Simulation summary

compound & space group & case & method & remark & result \\
\hline
amorphous oxide of In and Zn in the atomic ratio 1:3 & - & Zn atom (bonded to 5 O at 1.98 to 2.46 Å), defect-free, quenched sample 1 & r²SCAN with semicore states & such values missed their lab check; a learned potential made the glass & quadrupole coupling C_Q of ⁶⁷Zn 9.7 MHz \\
HfO4Zr & P-1, #2 & N_i center, an ordered alloy & HSE06 & - & distance from the N atom to its nearest neighbour, O (charge +3) 1.24 Å; distance from the N atom to its nearest neighbour, O (charge +2) 1.36 Å; distance from the N atom to its nearest neighbour, O (charge +1) 1.42 Å; distance from the N atom to its nearest neighbour, O (charge -1) 1.49 Å \\